First-principles data

Compound & Case & Theory & Remark & Result \\
\hline
indium zinc oxide (amorphous, 2 In per 1 Zn) & O atom (neighbours Zn at 1.88 Å (which has 5 O), Zn at 1.90 Å (4 O), In at 2.05 Å (5 O)), quenched sample no. 8, free of defects, convolved with a 1 eV broadening function, energies calibrated on the observed peak of ZnO & LAK with a full core hole on r2SCAN geometries & such values missed their lab check; a learned potential made the glass & rising-edge energy at 0.25 Mb in the O K-edge absorption spectrum 531.19 eV; spectral centroid E_c of the oxygen K-edge absorption in the range 528 to 548 eV 538.55 eV; oxygen K-edge absorption peak energy (1st of 5 peaks) 533.2 eV; E_peak (O K-edge XAS, 2nd of 5 peaks) 536.2 eV; O K-edge XAS peak energy E_peak (3rd of 5) 540.8 eV; O K-edge XAS peak position (4th of 5 peaks) 544.3 eV \\
InGaZnO4 quenched into the amorphous state at 3 K ps⁻¹ & O atom (neighbours Ga at 1.96 Å (which has 4 O), In at 2.09 Å (5 O), In at 2.17 Å (5 O), Zn at 2.25 Å (5 O); 1.8 Å from the defect) at an O vacancy (charge +2; the missing O was bonded to 2 In and 1 Ga; nearest metals In at 2.0 Å, Ga at 2.1 Å, Ga at 2.5 Å, In at 2.7 Å and Ga at 3.3 Å), spectrum broadened by 1 eV, photon energies calibrated using the experimental ZnO peak & LAK with a full core hole on r2SCAN geometries & such values missed their lab check; a learned potential made the glass & rising-edge energy at 0.25 Mb in the O K-edge absorption spectrum 531.83 eV; spectral centroid E_c of the oxygen K-edge absorption in the range 528 to 548 eV 538.53 eV; oxygen K-edge absorption peak energy (1st of 2 peaks) 533.4 eV; E_peak (O K-edge XAS, 2nd of 2 peaks) 541.3 eV \\
amorphous indium gallium zinc oxide with an atomic ratio of In:Ga:Zn = 3:1:1 & O atom (neighbours Zn at 1.91 Å (which has 4 O), Zn at 1.97 Å (3 O), In at 2.04 Å (4 O); 2.39 Å from the defect) at an O vacancy (charge 0; the missing O was bonded to 2 In and 2 Zn; nearest metals Zn at 1.6 Å, Zn at 1.8 Å, In at 1.8 Å, In at 2.5 Å and Zn at 3.7 Å), spectrum broadened by 1 eV, photon energies calibrated using the experimental ZnO peak & LAK with a full core hole on r2SCAN geometries & such values missed their lab check; a learned potential made the glass & rising-edge energy at 0.25 Mb in the O K-edge absorption spectrum 530.46 eV; spectral centroid E_c of the oxygen K-edge absorption in the range 528 to 548 eV 538.38 eV; oxygen K-edge absorption peak energy (1st of 3 peaks) 532.0 eV; E_peak (O K-edge XAS, 2nd of 3 peaks) 534.1 eV; O K-edge XAS peak energy E_peak (3rd of 3) 536.8 eV \\
amorphous indium gallium zinc oxide with an atomic ratio of In:Ga:Zn = 4:1:1 & O atom (neighbours In at 2.12 Å (which has 6 O), In at 2.16 Å (6 O), In at 2.17 Å (6 O), In at 2.26 Å (5 O)), quenched sample no. 5, free of defects, convolved with a 1 eV broadening function, energies calibrated on the observed peak of ZnO & r2SCAN with a full core hole & such values missed their lab check; a learned potential made the glass & rising-edge energy at 0.25 Mb in the O K-edge absorption spectrum 531.71 eV; spectral centroid E_c of the oxygen K-edge absorption in the range 528 to 548 eV 538.08 eV; oxygen K-edge absorption peak energy (1st of 2 peaks) 533.2 eV; E_peak (O K-edge XAS, 2nd of 2 peaks) 538.5 eV \\
indium gallium oxide (amorphous, 3 In per 1 Ga) & O atom (neighbours Ga at 1.85 Å (which has 5 O), In at 2.05 Å (5 O), In at 2.12 Å (5 O); 2.39 Å from the defect) at an O vacancy (charge +2; the missing O was bonded to 3 In and 1 Ga; nearest metals In at 2.2 Å, Ga at 2.2 Å, In at 2.3 Å, In at 2.5 Å and In at 3.3 Å), spectrum broadened by 1 eV, photon energies calibrated using the experimental ZnO peak & LAK with a full core hole on r2SCAN geometries & such values missed their lab check; a learned potential made the glass; the structure isn't a minimum in HSE06 & rising-edge energy at 0.25 Mb in the O K-edge absorption spectrum 531.50 eV; spectral centroid E_c of the oxygen K-edge absorption in the range 528 to 548 eV 539.02 eV; oxygen K-edge absorption peak energy (1st of 5 peaks) 533.8 eV; E_peak (O K-edge XAS, 2nd of 5 peaks) 536.5 eV; O K-edge XAS peak energy E_peak (3rd of 5) 538.7 eV; O K-edge XAS peak position (4th of 5 peaks) 542.4 eV \\
gallium zinc oxide (amorphous, 1 Ga per 2 Zn) & O atom (neighbours Zn at 1.95 Å (which has 4 O), Zn at 1.98 Å (4 O), Zn at 2.01 Å (4 O), Zn at 2.02 Å (3 O); 3.26 Å from the defect) at an O vacancy (charge 0; the missing O was bonded to 4 Zn; nearest metals Zn at 1.5 Å, Zn at 1.6 Å, Zn at 1.9 Å, Zn at 2.2 Å and Zn at 3.1 Å), spectrum broadened by 1 eV, photon energies calibrated using the experimental ZnO peak & r2SCAN with a full core hole & such values missed their lab check; a learned potential made the glass & rising-edge energy at 0.25 Mb in the O K-edge absorption spectrum 531.90 eV; spectral centroid E_c of the oxygen K-edge absorption in the range 528 to 548 eV 538.43 eV; oxygen K-edge absorption peak energy (1st of 2 peaks) 535.0 eV; E_peak (O K-edge XAS, 2nd of 2 peaks) 542.7 eV \\
indium gallium oxide (amorphous, 1 In per 5 Ga) & O atom (neighbours Ga at 1.81 Å (which has 4 O), Ga at 1.96 Å (5 O), Ga at 1.98 Å (5 O)), quenched sample no. 2, free of defects, convolved with a 1 eV broadening function, energies calibrated on the observed peak of ZnO & r2SCAN with a full core hole & such values missed their lab check; a learned potential made the glass & rising-edge energy at 0.25 Mb in the O K-edge absorption spectrum 531.92 eV; spectral centroid E_c of the oxygen K-edge absorption in the range 528 to 548 eV 539.03 eV; oxygen K-edge absorption peak energy (1st of 4 peaks) 533.7 eV; E_peak (O K-edge XAS, 2nd of 4 peaks) 538.5 eV; O K-edge XAS peak energy E_peak (3rd of 4) 540.5 eV; O K-edge XAS peak position (4th of 4 peaks) 543.5 eV \\
amorphous indium gallium zinc oxide with an atomic ratio of In:Ga:Zn = 3:2:1 & O atom (neighbours Zn at 2.08 Å (which has 4 O), In at 2.15 Å (6 O), In at 2.18 Å (6 O), In at 2.23 Å (6 O); 2.7 Å from the defect) at an O vacancy (charge +2; the missing O was bonded to 1 Ga and 3 Zn; nearest metals Zn at 2.4 Å, Zn at 2.5 Å, Zn at 2.6 Å, Ga at 2.7 Å and In at 3.1 Å), spectrum broadened by 1 eV, photon energies calibrated using the experimental ZnO peak & LAK with a full core hole on r2SCAN geometries & such values missed their lab check; a learned potential made the glass & rising-edge energy at 0.25 Mb in the O K-edge absorption spectrum 531.47 eV; spectral centroid E_c of the oxygen K-edge absorption in the range 528 to 548 eV 538.11 eV; oxygen K-edge absorption peak energy (1st of 3 peaks) 532.9 eV; E_peak (O K-edge XAS, 2nd of 3 peaks) 537.4 eV; O K-edge XAS peak energy E_peak (3rd of 3) 540.4 eV \\